amorphous InGaZnO4 of low density (5.24 g/cm³), O atom (bonded to 3 In at 2.04 to 2.11 Å), defect-free, quenched sample 4
functional: HSE06 on r²SCAN geometries
remark: such values missed their lab check; a learned potential made the glass
¹⁷O quadrupole coupling C_Q (eQV_zz/h): 5.44 MHz

densified vitreous SiO₂, one H2 molecule
functional: rev-vdW-DF2 on r²SCAN+rVV10 geometries
remark: not checked against measurements; the glass is a bond-switching model
median lowest-site insertion energy E_ins (5 cells, free-gas reference, negative = bound): -0.08 eV